DFT results

VF2 (space group P42/mnm)
functional: r²SCAN+U
√⟨u²⟩ per Cartesian component for V at 0 K: 0.041 angstrom
√⟨u²⟩ per Cartesian component for F at 0 K: 0.063 angstrom

AgSn2(PO4)3 (space group R-3c)
functional: r²SCAN
hull distance: 0.0 meV per atom
energy of cohesion: 5.05 eV/atom
density: 4.28 g/cc
formation enthalpy with spin-orbit coupling: -2.064 eV/atom